DFT results

Formula, Space group, System, Theory, Remark, Result
ZrPdNiSn, F-43m, "neutral Sn-site vacancy (VSn), 32-atom cell", DFT-HSE06, -, density of states N(E) averaged over approximately E_F ± 0.4 eV 0.348 states/eV per atom
ScNi4Cu, F-43m, "neutral Cu-on-Ni antisite defect (CuNi), 24-atom cell", r2SCAN+rVV10, -, density of states N(E) averaged over approximately E_F ± 0.4 eV 0.871 states/eV per atom
LaAg5, F-43m, -, DFT-HSE06, -, density of states N(E) averaged over approximately E_F ± 0.4 eV 0.428 states/eV per atom
Hf2ZrNbS8, Pm, -, vdW-DF3-opt2, -, density of states N(E) averaged over approximately E_F ± 0.4 eV 0.319 states/eV per atom
HfPt3Pd4, C2/m, "Ti substituting for Hf, 1 in 4", HSE12, -, density of states N(E) averaged over approximately E_F ± 0.4 eV 0.459 states/eV per atom
TiVMo6, P4/mmm, -, MS1, -, density of states N(E) averaged over approximately E_F ± 0.4 eV 0.624 states/eV per atom
A15 V3Pt, Pm-3n, "Hf substituting for V, 1 in 24", DFT-r2SCAN, -, density of states N(E) averaged over approximately E_F ± 0.4 eV 1.119 states/eV per atom
Pt4GaSn, P4/mmm, "Zn substituting for Ga, 1 in 4", r2SCAN+SOC, -, density of states N(E) averaged over approximately E_F ± 0.4 eV 0.351 states/eV per atom
Ti2ZnN MAX phase, -, "Cr substitutional on Zn (CrZn), 1 in 8", DFT-PBEsol, -, density of states N(E) averaged over approximately E_F ± 0.4 eV 0.613 states/eV per atom; spin polarisation of the electronic states near the Fermi level 4.49 %; M_tot per cell 2.631 Bohr magnetons; largest on-site spin moment 2.643 Bohr magnetons
Mo2VO6, P42/mnm, "neutral O-site vacancy (v_O) (site 1 of 2), 36-atom cell", DFT-HSE06, -, density of states N(E) averaged over approximately E_F ± 0.4 eV 0.081 states/eV per atom; spin polarisation of the electronic states near the Fermi level 63.06 %; M_tot per cell 10 Bohr magnetons; largest on-site spin moment 1.533 Bohr magnetons
K3TiTa2O9, P-3m1, "neutral Ta vacancy, 30-atom cell", DFT-HSE06, "doubtful: the cell, or its vacuum, may be too small for this result", density of states N(E) averaged over approximately E_F ± 0.4 eV 0.260 states/eV per atom
Ti4CuNi, P4/mmm, -, DFT-r2SCAN, -, density of states N(E) averaged over approximately E_F ± 0.4 eV 0.725 states/eV per atom; Hill-averaged shear modulus G_H 61.09 GPa; Hill Young's modulus E_H 160.2 GPa; elastic constant C11 235.0 GPa; elastic constant C12 77.29 GPa; elastic constant C13 120.0 GPa